Simulation summary

With TASK on r2SCAN+rVV10 geometries, we obtain for 2H-MoS2 (P63/mmc) with Re on 4.17% of the Mo sites (7.7×10²⁰ cm⁻³) (bulk layered crystal, periodic array of neutral dopants, at the undoped r2SCAN+rVV10 lattice, no spin-orbit coupling) (remark: not checked against measurements) a mean energy of the Re d level in the conduction band (above the valence band edge) of 1.40 eV, a bottom of the Re d level in the conduction band (above the valence band edge) of 1.26 eV, a top of the Re d level in the conduction band (above the valence band edge) of 1.51 eV, a filling of the Re d level in the conduction band of 2.0 % and a share on Re of the Re d level in the conduction band of 28 %.